[optB88-vdW] A15 Ta₃Sn: density of states within about 0.4 eV of the Fermi level = 1.013 states/eV per atom
[DFT (PBEsol)] tetragonal Ag₉GaSn₁₇ (#107) (remark: doubtful: it relaxed to a cell whose proportions differ from the given one's by over 8%): density of states within about 0.4 eV of the Fermi level = 0.393 states/eV per atom
[DFT (PBEsol)] orthorhombic TiNbWRu (#47), neutral Ru monovacancy (V_Ru), 32-atom cell: density of states within about 0.4 eV of the Fermi level = 0.720 states/eV per atom
[DFT (PBEsol)] cubic Sc₁₅MoN₁₆ (#229): density of states within about 0.4 eV of the Fermi level = 0.194 states/eV per atom
[DFT (PBEsol)] orthorhombic Pd₃B (#62), Ag at the Pd position (Ag_Pd) (13-fold site), 1 in 24: density of states within about 0.4 eV of the Fermi level = 0.379 states/eV per atom
[DFT (PBEsol)] cubic Nb₆RuIn (#200), Cu at the Ru position (Cu_Ru), 1 in 4: density of states within about 0.4 eV of the Fermi level = 0.893 states/eV per atom
[r2SCAN-L] Ag4Cu5 (C2/m): density of states within about 0.4 eV of the Fermi level = 0.286 states/eV per atom
[r2SCAN+SOC] orthorhombic SnSi₅ (#36), neutral Sn self-interstitial (Snᵢ), 36-atom cell: density of states within about 0.4 eV of the Fermi level = 0.169 states/eV per atom
[DFT (PBEsol)] tetragonal Ca₃LaSn₁₂ (#123): density of states within about 0.4 eV of the Fermi level = 0.448 states/eV per atom
[BEEF-vdW] rhombohedral Pd₃AuP₈ (#148), neutral B interstitial defect (Bᵢ), 24-atom cell: density of states within about 0.4 eV of the Fermi level = 0.356 states/eV per atom
[DFT (PBEsol)] monoclinic IrRh₂Co₃Ni₂ (#12): density of states within about 0.4 eV of the Fermi level = 1.405 states/eV per atom, spin polarisation near the Fermi level = -22.97 %, largest spin moment on one atom = 1.468 μB, energy of mixing from IrRh2Ni5 and IrRh2Co5 in the I4/mmm structure = -5.849 meV/atom
[r2SCAN meta-GGA] Ni4PdAl3 (P4/mmm): density of states within about 0.4 eV of the Fermi level = 0.407 states/eV per atom
[r2SCAN+D3(BJ)] TiPt4Se8Te2 (P3m1), neutral Se-on-Pt antisite (site 3 of 4), 45-atom cell: density of states within about 0.4 eV of the Fermi level = 0.314 states/eV per atom, spin polarisation near the Fermi level = 8.38 %, net spin moment of the cell = 0.301 μB, largest spin moment on one atom = 0.113 μB
[HSE06 hybrid DFT] triclinic MgAuSe₂O₆ (#2): density of states within about 0.4 eV of the Fermi level = 0.166 states/eV per atom
[HSE06 hybrid DFT] monoclinic La₄PdPS₂ (#10): density of states within about 0.4 eV of the Fermi level = 0.464 states/eV per atom, shear modulus (Hill average) = 35.70 GPa, Young's modulus (Hill average) = 92.49 GPa, Poisson's ratio (Hill average) = 0.296, longitudinal speed of sound in a polycrystal = 4.562 km/s, transverse speed of sound in a polycrystal = 2.458 km/s
[DFT (PBEsol)] SnGe2Si4 (P1), As substituting for Sn (next to 1 Ge, 1 Si and 2 Sn), 1 in 4: density of states within about 0.4 eV of the Fermi level = 0.190 states/eV per atom
[r2SCAN meta-GGA] ZrTaIr6 (P4/mmm), neutral Ir-on-Zr antisite, 32-atom cell: density of states within about 0.4 eV of the Fermi level = 0.579 states/eV per atom
[HSE06 hybrid DFT] Sc6Sb5Se (C2/m), neutral Sb vacancy (site 1 of 3), 36-atom cell: density of states within about 0.4 eV of the Fermi level = 0.273 states/eV per atom
[vdW-DF2] hexagonal Nb₄VN₅ (#187), neutral N monovacancy (v_N) (site 1 of 3), 40-atom cell: density of states within about 0.4 eV of the Fermi level = 0.259 states/eV per atom
[DFT-LDA] Zr3Hf3GeSi2 (P-62m): density of states within about 0.4 eV of the Fermi level = 0.690 states/eV per atom
[r2SCAN+SOC] tetragonal Zr₃Pd₂Zn (#99): density of states within about 0.4 eV of the Fermi level = 0.762 states/eV per atom
[r2SCAN meta-GGA] tetragonal ZrPd₆In (#123), Nb at the Zr position (Nb_Zr), 1 in 4 (remark: doubtful: the average over energy may be far from the value at the Fermi level itself, and can even change the other way): density of states within about 0.4 eV of the Fermi level = 0.336 states/eV per atom
[HSE06 hybrid DFT] orthorhombic CaTi₂In₂Ga₂ (#44): density of states within about 0.4 eV of the Fermi level = 0.580 states/eV per atom, shear modulus (Hill average) = 46.08 GPa, Young's modulus (Hill average) = 116.0 GPa, highest zone-centre vibration of the computed cell = 246.8 cm⁻¹, energy of mixing from CaTi2Ga4 and CaTi2In4 in the I4/mmm structure = 32.03 meV/atom, Poisson's ratio (Hill average) = 0.259
[r2SCAN meta-GGA] orthorhombic Sr₇CaMg₂Zn₆ (#42): density of states within about 0.4 eV of the Fermi level = 0.747 states/eV per atom, energy of mixing from Sr4MgZn3 and Ca4MgZn3 in the I4/mmm structure = 3.211 meV/atom
[DFT (PBEsol)] tetragonal CaCoPdGe₂ (#119), neutral Pd monovacancy (V_Pd), 25-atom cell: density of states within about 0.4 eV of the Fermi level = 0.609 states/eV per atom, net spin moment of the cell = 0.000 μB, largest spin moment on one atom = 0.000 μB
[DFT-LDA] WSi2C3 (P3m1), neutral C vacancy (next to 3 Si and 1 W), 24-atom cell: density of states within about 0.4 eV of the Fermi level = 0.375 states/eV per atom
[HSEsol] rhombohedral Ta₃Ti₂V₂C₇ (#166): density of states within about 0.4 eV of the Fermi level = 0.259 states/eV per atom
[DFT (PBEsol)] MnNi2Zn (P4/mmm), Ti substituting for Mn, 1 in 8: density of states within about 0.4 eV of the Fermi level = 0.546 states/eV per atom, spin polarisation near the Fermi level = -14.26 %, net spin moment of the cell = 32.22 μB, largest spin moment on one atom = 3.497 μB
[AM05] B2 AgCd, Li at the Ag position (Li_Ag), 25% Li: density of states within about 0.4 eV of the Fermi level = 0.255 states/eV per atom
[r2SCAN meta-GGA] tetragonal CoPtPdCu (#99), Li at the Cu position (Li_Cu), 1 in 8: density of states within about 0.4 eV of the Fermi level = 0.710 states/eV per atom, spin polarisation near the Fermi level = -54.08 %, net spin moment of the cell = 20.96 μB, largest spin moment on one atom = 2.245 μB
[r2SCAN+rVV10] W5Mo7 (C2/m) (remark: doubtful): density of states within about 0.4 eV of the Fermi level = 0.500 states/eV per atom
[DFT (PBEsol)] rhombohedral Y₂VRh₃ (#166): density of states within about 0.4 eV of the Fermi level = 0.628 states/eV per atom